[HSE06 hybrid DFT] ZnO (zinc(II) oxide), Au-for-Zn substitution, most stable geometry for each charge state (remark: not checked against measurements): lowest principal value of the elastic dipole (positive if it expands the crystal) (charge -1, Fermi level at the valence band top) = 7.7 eV, middle principal value of the elastic dipole (positive if it expands the crystal) (charge -1, Fermi level at the valence band top) = 8.2 eV, highest principal value of the elastic dipole (positive if it expands the crystal) (charge -1, Fermi level at the valence band top) = 9.3 eV
[HSE06 hybrid DFT] SiO2/Si0.75Ge0.25(110) interface with the Si0.75Ge0.25 strained to Si, Si dangling bond (backed by three Si, a centre of the Pb family) with added OH near the interface, Si0.75Ge0.25 side of interface 2, d = 0.8 Å (remark: one site in one model; the site was built around H, so may be tight; a lower structure may be missing; not checked against measurements): passivation reaction energy (negative if exothermic) exchanging atoms with O2 molecules and H2 molecules (Fermi level at mid-gap of Si0.75Ge0.25) = -3.89 eV, passivation reaction energy (negative if exothermic) from H2O, releasing 1/2 H2 (Fermi level at mid-gap of Si0.75Ge0.25) = -1.28 eV